Calculated properties

We ran PBEsol on TaRh in Pnma and found that its electron-phonon resistivity at 300 K is 51.2 μΩ-cm. We ran r2SCAN on Ca4As2BrI in R-3m and found that its static k value is 12.2. When SnSi5 in Imm2 (in the unit cell of GeSi5) is calculated with r2SCAN, the theoretical VBM–CBM gap is 0.33 eV. We ran B3LYP on NaGaGeSe2S2 in C2 and found that its V/N is 27.7 Å3/atom. We ran r2SCAN on Ca2Mg2Au4AlGa in C222 and found that its minimum optical phonon frequency ω_min at the Γ point (imaginary modes negative) is 47.39 cm⁻¹. When CaRuPdIn in F-43m is calculated with PET-OMat-S (machine-learned potential) (remark: without LO-TO splitting), the top zone-centre optical mode is 216 cm⁻¹. When VMo2CrO6 in R3 (at a pressure of 2 GPa) is calculated with HSE12s, the V/N is 9.4 Å3/atom. When MgY2Li in P4mm is calculated with PET-OMat-S (machine-learned potential), the K0 is 32 GPa. We ran HISS on SrTiO3 (STO) in R-3 and found that its theoretical VBM–CBM gap is 6.19 eV. When SrTiO3 (Pm-3m) is measured, the band gap is 3.2 eV (298 K). We ran HSE06+D3 on In2AlGaS2Se2 in Pm and found that its mean bond length at the Ga site for 4-fold coordination is 2.432 Å and its mean bond length at the Al site for 4-fold coordination is 2.458 Å. When ScInW2O8 in P-3m1 is calculated with PBEsol, the formation enthalpy is -2.30 eV per atom. When Ca2CuSi in Fm-3m is calculated with r2SCAN+SOC, the mean density of states in a window of roughly ±0.2 eV centred on EF is 0.420 states/eV per atom and the average vF is 5.338 10⁵ m/s. When HgCd3STe3 in R3m is calculated with LDA, the formation enthalpy is -0.29 eV per atom. When LaScTa2O8 in C2 (under biaxial strain of -2% in the (100) plane) is calculated with r2SCAN (remark: without LO-TO splitting), the top zone-centre optical mode is 821 cm⁻¹. When LaAgSi in I41md is calculated with PBEsol (remark: without LO-TO splitting), the top zone-centre optical mode is 303 cm⁻¹. We ran SevenNet-0 (machine-learned potential) on zinc-blende AlP in F-43m (-0.5% biaxial strain in the (110) plane) and found that its V/N is 20.7 Å3/atom. We ran r2SCAN on Ba3In2Zn in P4/mmm and found that its ρ is 5.271 g/cm3, its average nearest-neighbor distance is 3.619 Å and its mean distance d_avg of the 14 nearest atoms from the In site is 3.916 Å. We ran PET-OMat-S (machine-learned potential) on Ag4CuAl5 in P4/mmm and found that its C44 is 4.16 GPa and its Poisson's ratio νH in the Hill approximation is 0.426. We ran LDA on Y2Zr2GeSi in P4mm and found that its mean density of states in a window of roughly ±0.2 eV centred on EF is 0.916 states/eV per atom. When zincblende cadmium selenide is calculated with PBEsol, the lattice parameter a is 6.090 Å, the ρ is 5.628 g/cm3, the average nearest-neighbor distance is 2.637 Å and the minimum Cd–neighbor distance d_min is 2.637 Å. Experiment gives CdSe (F-43m) a = 6.05 Å (β (cubic)) and a density of 5.74 g/cm³ (zincblende, 300 K). We ran PET-MAD-S 1.6 (machine-learned potential) on RbBrCl2 in R-3m and found that its G_VRH is 6.40 GPa, its Hill Young's modulus EH is 16.57 GPa, its C11 is 22.67 GPa, its C12 is 10.89 GPa, its C13 is 4.88 GPa and its C33 is 34.01 GPa. We ran r2SCAN on MgScZr in P3m1 and found that its theoretical VBM–CBM gap is 0.00 eV. We ran LDA+SOC on BaCa2Mg in Fm-3m and found that its V/N is 34.5 Å3/atom. We ran r2SCAN on HgZnSe2 in Pmc21 and found that its minimum optical phonon frequency ω_min at the Γ point (imaginary modes negative) is 21.54 cm⁻¹. We ran PBEsol on Ta6NiPt3 in Amm2 (remark: doubtful: it relaxed to a cell whose proportions differ from the given one's by over 8%) and found that its speed of sound (longitudinal, polycrystalline) is 4.341 km/s, its vt (polycrystal) is 2.036 km/s and its elastic Debye temperature θD is 269.4 K. When Zr2TiNb6 in Fmmm is calculated with r2SCAN, the lattice parameter a is 4.739 Å, the length of lattice vector b is 10.13 Å, the cell length c is 14.28 Å, the ρ is 7.632 g/cm3, the average nearest-neighbor distance is 2.815 Å and the shortest center-to-vertex distance in the Ti coordination polyhedron is 2.963 Å. When CsAgSiC in Ama2 is calculated with r2SCAN, the avg. NN distance (Si) is 1.656 Å. We ran r2SCAN on ZnCdAt4 in P2221 and found that its V/N is 44.3 Å3/atom. We ran SevenNet-l3i5+D3(BJ) (machine-learned potential) on Ba2CaB2S6 in C2/m and found that its G_VRH is 14.95 GPa, its Hill Young's modulus EH is 40.18 GPa, its Poisson's ratio νH in the Hill approximation is 0.344, its speed of sound (longitudinal, polycrystalline) is 4.306 km/s, its vt (polycrystal) is 2.101 km/s and its elastic Debye temperature θD is 245.1 K. We ran MACE-MPA-0 (machine-learned potential) on MgIn3 in Fmmm (remark: doubtful) and found that its highest Γ-point phonon frequency of the simulation cell is 164.3 cm⁻¹. We ran r2SCAN on CaMg2PdPt in Cmcm and found that its lattice parameter a is 5.895 Å, its length of lattice vector b is 11.86 Å, its cell length c is 5.895 Å, its ρ is 6.289 g/cm3 and its average nearest-neighbor distance is 2.752 Å. When GaAl4PAs4 in Imm2 is calculated with PBEsol, the speed of sound (longitudinal, polycrystalline) is 5.853 km/s, the vt (polycrystal) is 3.312 km/s and the elastic Debye temperature θD is 389.7 K.